Calculated properties

Compound; Space group; Case; Theory; Remark; Work function [eV]
MoHfN2(010); Pnma; 6.0 Å thick layer; DFT-PBEsol; -; 3.9
InRh2Ta2; -; (001)-oriented film, thickness ≈ 8 Å, indices referred to the ordered cell; DFT (LDA); -; 4.0
SnNiTiS3; -; Bi_Sn defect in a sheet, site fraction 1/6; DFT-HSE06; doubtful; 4.5
MoV4; -; (0001)-oriented film, roughly 9 Å in thickness, corresponding to a {111} face of the cubic parent; r2SCAN+SOC; -; 3.7
MoTa4(101); I4/mmm; 9.5 Å thick layer; r2SCAN+SOC; -; 3.7
hexagonal Pt3U(0001); -; 7.4 Å thick layer; DFT-HSE06; doubtful; 4.5
PdTi; -; (010)-oriented film, roughly 11 angstroms thick, using the ordered phase's crystallographic axes, outermost palladium atoms replaced by gold; DFT-r2SCAN; -; 4.6
PtFe2; -; (001)-oriented film, around 11 angstroms thick, outermost iron swapped out for copper; DFT-PBEsol; -; 4.9
Pt3Au2Cu4; C2/m; (100) surface, 4.0 Å film; DFT-PBEsol; -; 5.0
Ru2TaTi3(110); P4/mmm; 6.5 Å thick layer; SOGGA; -; 4.4
Nb5W3; P4/mmm; (110) surface, 9.1 Å film; DFT-HSE06; -; 4.7
IrNi3B2; C2/m; (110) surface, 10.1 Å film; HISS; -; 5.2
Ni2PtCo3(001); I4_1/amd; 5.3 Å thick layer; DFT-PBEsol; -; 4.8
NiCo3Fe3(110); I4mm; 3.5 Å thick layer; r2SCAN+rVV10; -; 4.6
RuDyAsO(100); P4/nmm; 4.0 Å thick layer; SOGGA; -; 4.3
Mn2FeGe; -; (110) film, about 8 Å thick, with Re for the outermost Mn; DFT-PBEsol; doubtful; 4.7